Q: What does LAK on r2SCAN geometries give for a Ga atom (bonded to 4 O; to 5 O without the defect; 2.19 Å from the defect) at an O vacancy (charge +2; the missing O was bonded to 3 Ga; nearest metals Ga at 2.0 Å, Ga at 2.2 Å, Ga at 2.3 Å, Ga at 3.2 Å and In at 3.5 Å) in amorphous In-Ga-O with In:Ga = 1:1 (remark: such values missed their lab check; a learned potential made the glass)?
A: The ⁷¹Ga quadrupolar coupling constant C_Q is 12.9 MHz.

Q: What does r2SCAN+rVV10 give for the etch step (*Si)2(*SiH)SiBr + Br2(g) → (*Si)(*SiH)SiBr2 + *SiBr (Br2 breaking the Si-Si back bond) on (2×1) Si(100) with one hydrogen atom chemisorbed on each atom of the surface dimers (simulation box with 1.18 nm² in-plane area)?
A: The post-reaction outward dipole of the simulation cell minus that of the pre-reaction surface (any gas-phase product excluded) is -0.10 e Å.

Q: What does optB88-vdW//rev-vdW-DF2 give for the reaction AlH3(N(CH3)3)* → AlH3* + N(CH3)3* on Mo(110) precovered with 2.9 (CH3)3CN per nm² (slab area 1.75 × 10⁻¹⁴ cm² per cell) (remark: the same calculation in rev-vdW-DF2 missed its lab check on clean surfaces' barriers; only an estimate, as no saddle converged)?
A: The transition-state level on the energy profile, with the gas-phase reactant as zero is -1.35 eV.

Q: What does DFT (r2SCAN) give for an O atom (bonded to 2 Ga and 1 Zn; 2.55 Å from the defect) (the higher in shift of 2 such) at interstitial H (charge -1; as H on metal; nearest metals Ga at 1.8 Å, In at 2.1 Å, Ga at 2.5 Å, Zn at 2.6 Å and Ga at 2.6 Å) in amorphous indium gallium zinc oxide with an atomic ratio of In:Ga:Zn = 1:3:2 (remark: not checked against measurements; a learned potential made the glass; usually not the lowest form at this charge; without the cell's charged background, about 0.2 eV higher per unit of positive charge; with the core hole its sign may differ)?
A: The O 1s XPS binding energy shift (initial-state approximation) referenced to the mean of all O sites in the defect-free film is -0.11 eV and the initial-state O 1s core-level binding energy shift relative to the same atom in the defect-free structure is -0.18 eV.